Simulation summary

crystal & case & functional & remark & result \\
\hline
otherwise H-covered GaN(0001) & reaction H2O(g) + CH3* → OH* + CH4(g) (exchange with a surface group; the molecule's H atom bonds to the surface group's C atom, and the rest of the molecule stays on the surface) at a surface Ga atom, H on three top atoms in four, a neighbouring Ga bears H, 1.05 nm² cell & r2SCAN+rVV10 & - & d(H–C) at the TS (bond formed) 1.33 Å; d(O–H) at the TS (bond cleaved) 1.33 Å; d(Ga–C) at the TS (bond cleaved) 2.19 Å; lower bound on the imaginary frequency of the transition state 1068 cm-1 \\
reaction SiCH₃* + H* → CH₄* + Si* on Co/Si-terminated CoSi₂(110) & - & r2SCAN+rVV10//rev-vdW-DF2 & the same calculation in rev-vdW-DF2 missed its lab check & activation barrier with respect to the separately adsorbed reactants 2.32 eV \\
gaseous Ge(SiH3) & name: (silyl)germanium & binary-encounter-Bethe (BEB) theory on Hartree-Fock orbitals with an ωB97M-V threshold & this method missed its lab check & maximum total electron ionization cross section σ$_{max}$ 9.23 Å² \\
a-HfO$_{2}$ with 6.7 surface OH sites per nm² & band of the O-H stretch of weakly hydrogen-bonded OH bonded to two Hf (the higher in wavenumber of 2 such; one mode per cell) at the reacting site before the step O-HfCl3* + H2O → O-HfCl2(OH)* + HCl (earlier: HfCl4 binds at O-H and loses Cl as HCl), 1.2 nm² cell & rev-vdW-DF2 & not checked against measurements; one small patch, and a learned potential made the glass & IR band intensity per simulation cell (electric field along the surface normal) 1.5 km/mol \\